Simulation summary

dicobalt hexacarbonyl tert-butylacetylene adsorbed on bare TiN(111), ending in Ti, associative (non-dissociative) adsorption at 0.68 nm⁻² by r2SCAN+rVV10 (remark: partly dissociated, with a bond stretched by over 18%; may include a change of the slab's magnetic state; the slab's magnetism is unchecked; the slab's magnetism is probably much exaggerated; at best metastable, as a reacted form is lower in r2SCAN+rVV10) -> surface distortion energy 1.11 eV, adsorbate deformation energy 14.56 eV, interaction energy of the strained adsorbate and surface in the distortion/interaction analysis -28.93 eV, ΔE_c,nl on adsorption (nonlocal dispersion term) -1.42 eV
H-terminated Ge(111) (one H per surface Ge atom), etch step (*Ge)GeH2Cl → *GeH + GeHCl(g) (GeHCl leaving), lateral cell size: 1.25 nm² by r2SCAN+rVV10 (remark: the saddle covers only part of the step) -> change in outward dipole moment per cell from the initial surface to the transition state -0.16 e Å, Hirshfeld charge of the reacting H in the TS -0.07 e
Y diffusion in the fcc Ir matrix, away from grain boundaries by DFT-PBEsol (remark: the same calculation in r2SCAN missed its lab check) -> relative energy of substitutional Y, referenced to the most stable Y state there 0.00 eV, relative stability of the Y_Ir–V_Ir pair (energy above the most stable Y state there) 1.44 eV
adsorbate-free wurtzite-type ZnO(10-10), surface O atom (bonded to 3 Zn, and to Al of the adsorbate; 0.2 Å below the adsorbate-free surface's top heavy atom) beside the adsorbed product of the step AlMe2* → AlMe* + Me* (earlier: AlMe3 monomer dissociates at its bond to Me), 0.75 nm⁻² coverage by HSE06 ΔSCF on r2SCAN+rVV10 geometries (remark: its lab check passed, but had no case like this; the product may have lower forms) -> O 1s core-level binding energy (CLBE, from the surface's pre-adsorption vacuum level, aligned to one measured peak) 535.11 eV, O 1s chemical shift referenced to the substrate's own O 1s line -0.26 eV
amorphous In-Ga mixed oxide with a molar In-to-Ga ratio of 2:1, In atom (bonded to 5 O at 2.06 to 2.24 Å) (the lower in coupling of 2 such), pristine structure from quench run 4 by LAK on r2SCAN geometries (remark: such values missed their lab check, which had only other elements; a learned potential made the glass) -> ¹¹⁵In nuclear quadrupole coupling constant (C_Q) -195 MHz
Ta2N (tantalum heminitride) (No. 164), freestanding 0.65-nm-diameter nanowire oriented along the [0001] direction, 12 atoms per unit cell, composition Ta8N4 by RPBE on rescaled r2SCAN geometries (remark: not checked against measurements) -> excess energy with respect to bulk at 0 K 1.334 eV per atom, excess energy normalized by the nominal surface area at 0 K 2.54 J/m2
substitutional Ni at the Ti site 0.6 Å below the Si/Ti-terminated C54-TiSi2(131) surface, c > b > a cell setting by r2SCAN+rVV10 on rescaled rev-vdW-DF2 geometries (remark: the same calculation in rev-vdW-DF2 missed its lab check on pure metals) -> E_f(Ni_Ti) referenced to solid Ti and FM bulk Ni 1.03 eV, segregation energy E_seg with respect to the same type of site at a depth of 4.6 Å (negative if this site is favoured) -0.92 eV
cleavage of the Sc–O bond by H3PO4 in water for the ScCl2(H2O)-OSc(OH)2(H2O) cluster model of Sc2O3, 3 additional explicit H₂O, etchant at 1 mol L⁻¹, path starting with binding of the new group at the metal center by ωB97M-V/C-PCM//B3LYP-D4 (remark: this method missed its lab check; the change with temperature is unreliable; the metal has fewer neighbors than in many solids, so may react far more easily than its film; the metal may hold too few waters; ωB97M-V's barriers on metals are below measured ones; forms with a further bridge, which can be much lower, were left out) -> log10 of the pseudo-first-order Eyring rate constant per bond in s⁻¹ at 80 °C and 1 mol/L etchant 4.4, log10 of the pseudo-first-order Eyring rate constant per bond in s⁻¹ at 160 °C and 1 mol/L etchant 5.7